First-principles data

[DFT-HSE06] MgY2Te4 in C2/m, (010) surface, 4.3 Å film: mean NN distance = 2.874 Å, distance between the top and bottom atomic planes of the slab = 3.047 Å, shortest interatomic contact = 2.842 Å
[PBEsol+DMFT] Ti4Fe3Ir in P4/mmm: computed Eg = 0.00 eV
[DFT-r2SCAN] Sn7Ge3Si4 in Cm, Al substituting for Sn (site 3 of 7), 1 in 21: DOS near EF (about ±0.4 eV) = 0.114 states/eV per atom
[HSE06+D3] monoclinic H1 Se2 Ta1 in Cm: computed Eg = 2.38 eV
[PET-OMat-S (machine-learned potential)] tetragonal Ca1 Pb1 in P4/mmm: average volume per atom = 30.2 A^3/atom
[PBEsol+DMFT] rhombohedral N8 Sc5 Ti3 in R-3m: long-time d-shell moment in the paramagnet (maximum over sites) = 0.064 μB, max. d-shell μ_inst = 1.368 μB
[DFT-HSE06] Hf2ZrNi3PdAs4 in Cm: average volume per atom = 17.8 A^3/atom
[r²SCAN+D3(BJ)-ATM] monoclinic ordered Mg0.25Zn0.75WO4 in P2, substitutional N impurity at the O site (site 8 of 8), 1/32 substitution (remark: doubtful): computed maximum bandgap in the neighbourhood of the Fermi energy = 1.820 eV
[rVV10] InGeTe3 in P-31m: arithmetic mean of the Voigt and Reuss shear moduli = 13.11 GPa, VRH-averaged elastic modulus E = 33.85 GPa, elastic stiffness constant C11 = 64.13 GPa, elastic stiffness constant C12 = 23.33 GPa, elastic stiffness constant C13 = 13.95 GPa, elastic stiffness constant C33 = 31.43 GPa
[r²SCAN+SOC] tetragonal Al2 La1 Sc1(110) surface in P4/mmm, film thickness 12.5 Å: work function Φ = 3.28 eV
[DFT-PBEsol] triclinic Ba8 Pt4 Sr1 in P-1, neutral C interstitial, 26 atoms per supercell: DOS near EF (about ±0.4 eV) = 0.642 states/eV per atom
[rMS-RPBEl] rhombohedral cobalt(II) selenide in R-3m, nanosheet, number of layers: 2: DOS near EF (about ±0.2 eV) = 0.861 states/eV per atom
[vdW-DF3-opt1] tetragonal Cu1 Ni2 Ti1 in P4/mmm: DOS near EF (about ±0.2 eV) = 0.395 states/eV per atom, average band velocity magnitude at EF = 4.231 10⁵ m/s
[DFT-r2SCAN] cubic Br3 Ca3 Sb1 in Pm-3m: formation energy per atom = -2.02 eV/atom
[DFT-r2SCAN] tetragonal Cr1 Mo1 W1(100) surface in P4/nmm, film thickness 6.1 Å: DOS near EF (about ±0.2 eV) = 1.049 states/eV per atom
[DFT-PBEsol] monoclinic Cd1 Pb1 Sn3 Te5 in Cm (remark: doubtful: the cell and its end members may not have kept one structure): E_mix (ref. PbSn4Te5 and PbCd4Te5, both I4/m) = 4.259 meV atom⁻¹
[r²SCAN+SOC] La2PdZn in P21/m, Mg substituting for Zn, 1 in 8 (remark: doubtful: it includes the strain energy of another functional's geometry): energy of substitution = 0.81 eV
[DFT-r2SCAN] triclinic As1 In6 Sb5 in P1, substitutional Cd impurity at the In site (site 3 of 6), 1/18 substitution: lattice parameter a = 4.567 Å, b = 9.156 Å, c = 10.25 Å, mean dopant–neighbour distance over the 4 closest atoms = 2.786 Å, change in cell volume per atom = -0.656 %
[DFT-r2SCAN] Sr3Ni4Sb4 in I-42m: lattice parameter a = 7.935 Å, c = 7.931 Å
[DFT-HSE06] monoclinic Au2 Ga1 Te3(010) surface in Cc, film thickness 6.6 Å (remark: doubtful: it includes the strain energy of another functional's geometry): surface energy per unit area = 0.29 J m⁻²
[DFT-PBEsol] orthorhombic Pt5 Rh1 Ta6(001) surface in Immm, film thickness 17.8 Å: computed Eg = 0.00 eV
[DFT (LDA)] orthorhombic Cs1 F7 Sc2 in Cmmm, neutral interstitial F, 30 atoms per supercell: net magnetic moment of the simulation cell (spin only) = 1 μB, largest local magnetic moment (spin contribution) = 0.445 μB
[MS-B86bl] Hf3MoRu2 in P4/mmm, (110) surface, 11.4 Å film: DOS near EF (about ±0.2 eV) = 0.928 states/eV per atom
[DFT-PBEsol] monoclinic Cs2 Sb1 Tl1 in P21/m: formation energy per atom = -0.34 eV/atom